1. monoclinic hafnium oxide [No. 14], pair made of a Nb-on-Hf substitution and a Zr-on-Hf substitution, charge 0, spin 1/2, about C1 symmetry, nucleus: Nb with 7 O at 2.00 to 2.26 Å, part of the defect and with the most spin: DD-PBE0 on HSE06 geometries (remark: transition-metal guests' couplings missed their lab check; the orbital term is left out, and may be large) axial ⁹³Nb hyperfine coupling b (A∥ = a + 2b) 108 MHz